[DFT (PBEsol)] rhombohedral MoCo3GeSi3 (R3): a = 6.396 Å, lattice constant c = 8.135 Å, density ρ = 7.425 g cm⁻³, average nearest-neighbor distance ⟨d_NN⟩ = 2.322 Å, minimum first-shell distance around Mo = 2.430 Å, distance from Mo to its farthest first-shell neighbor = 2.847 Å